DFT results

[r2SCAN+rVV10//rev-vdW-DF2] SiI2CH3* → SiICH3* + I* on Cu(111) (remark: the same calculation in rev-vdW-DF2 missed its lab check; the saddle is mainly another motion than the bond's breaking; further bonds break past the saddle; the top lies below the separated reactants or products): activation barrier from the adsorbed reactant = 0.30 eV
[PBEsol] Lu1 Rh1 (Pm-3m, No. 221): lattice constant a = 3.309 Å; vs measured: a = 3.334 Å (CsCl type, 298 K)
[RPBE//rev-vdW-DF2] reaction Ir(EtCp)(cod)* + O* → Ir(cyclo[CCH2CH2CHCHCH2CH2CH])(EtCp)* + OH* on Ir(111), cod: 1,5-cyclooctadiene (remark: a lower path, on which other bonds change too, may exist): activation barrier from the separately adsorbed reactants = 1.52 eV
[ωB97M-V//r2SCAN+rVV10] methylated amorphous SiO2 (a model of SiOCH), with 2.8 Si-CH3 and 1.4 OH per nm², reaction [CH2O3S]H* + RuO4 → [CH2O3S]ORuO2(OH)* at a full inhibitor layer of methanesulfonic acid (bound by MeSO3H + OH* → CH3SO3* + H2O; 0.7 per nm²), 1.45 nm² cell (remark: not checked against measurements; one patch of a glass that a learned potential made; the slab may have a lower form): reaction energy (from the separated reactants to the adsorbed products) = -2.06 eV
[PBE0-D3(BJ)/SMD//B3LYP-D4] the aqueous cleavage of the Ge-N bond of Ge(OH)3-NHGe(OH)3 (a cluster model of the oxidised surface of a nitride of Ge) by acid hydrolysis with H3O⁺, 3 further explicit waters, etchant at 1 mol/L, associative path (remark: this method missed its lab check): Gibbs energy of the reactant complex relative to the separated reactants (25 °C) = 9.2 kJ/mol, Gibbs energy of the first transition state relative to the separated reactants (Ge-O forms, 25 °C) = 25.6 kJ/mol, Gibbs energy of the intermediate relative to the separated reactants (adduct, 25 °C) = 12.4 kJ/mol, Gibbs energy of the second transition state relative to the separated reactants (Ge-N breaks and H transfer, 25 °C) = 36.0 kJ/mol, Gibbs energy of the product complex relative to the separated reactants (25 °C) = -28.1 kJ/mol
[HISS] monoclinic HfO2 (P21/c), interstitial H next to interstitial H, net spin 1 μB at charge -1 and 0 μB at charge -2, in a metastable form at charge -2 (remark: one charge is never the lowest (negative U); the pair isn't bound at some charges; such values missed their lab check): relaxation energy (charge -1, from the geometry of charge -2) = 2.81 eV, relaxation energy (charge -2, from the geometry of charge -1) = 2.45 eV
[r2SCAN] La dissolved interstitially in a-Si:H with 10% H, defect charge +1, energetically preferred site of each cell, arithmetic mean over cells (remark: a learned potential made the glass): net spin moment = 0 μB
[BEEF-vdW on rev-vdW-DF2 geometries] bare anatase TiO2(101), ordered monolayer of the thiol C6H6S (R-SH → RS* + H*, R = phenyl, H* on a surface anion), 3.45 molecules per nm², 2 per cell (remark: this kind of calculation missed its lab check; such changes were mostly too negative): change in work function on coating (the step in the vacuum level, with no band bending) = -0.43 eV
[rev-vdW-DF2] subsurface H interstitial in W(110), hydrogen overlayer of 15.8 atoms/nm² (9 per cell), most loosely bound atom at its most stable interstitial site within a depth of 2.15 Å, others left adsorbed (remark: metastable, as a structure with another adatom moved lies lower): vibrational frequency of H in the fixed host (lowest of three modes) = 1079 cm⁻¹, vibrational frequency of H in the fixed host (middle of three modes) = 1186 cm⁻¹, vibrational frequency of H in the fixed host (highest of three modes) = 1557 cm⁻¹
[r2SCAN on r2SCAN+rVV10 geometries] hydrogenated amorphous silicon carbide (SiC:H) with 42% H (modelled as Si40C44H60), reaction Si-CH3 + H2 → Si-H + CH4 of one molecule with one Si-CH3 bond, at one 1.88 Å bond picked as typical, with the attacked Si bonded to 4 C, and the leaving C to 3 H and 1 Si at angles of 109°, 112° and 113° to the bond (remark: barely checked against measurements; the glass is a bond-switching model; other bonds change too; probably about 0.2 eV too low, to judge by coupled cluster on molecules): transition-state energy (relative to the free gas and the empty glass) = 3.01 eV, activation barrier (from the molecule's lowest state beside the bond) = 2.74 eV
[r2SCAN-D4//ωB97X-D3(BJ)] gas-phase reaction Al(CH3)3 + Si(OH)2(OSiH3)2 → Al(OSi(OH)(OSiH3)2)(CH3)2 + CH4, second reactant: a molecular model of a geminal silanol; surface modeled: silica (remark: not checked against measurements; the new group bends back onto the metal, which a surface may not allow): reaction enthalpy at 298 K = -184.7 kJ/mol
[PBE0-D3(BJ)/SMD//B3LYP-D4] aqueous oxidation of the Si-Si bond of Si(AsH2)(SiH3)(OH)-SiH3 (a cluster model of silicon with arsenic) by HO2⁻, multistep oxidation in 1 M etchant with 3 extra explicit solvent waters (remark: this method missed its lab check; the change with temperature is unreliable): log10 of the Eyring rate per bond in s⁻¹ (80 °C, 1 mol/L of etchant) = 6.5